{"formula": "octalithium silicate", "sg": "#185", "case": "T = 300 K", "xc": "r2SCAN", "frequency at 50% cumulative lattice thermal conductivity for 100 nm grains [cm⁻¹]": 117, "frequency at 90% cumulative lattice thermal conductivity for 100 nm grains [cm⁻¹]": 230}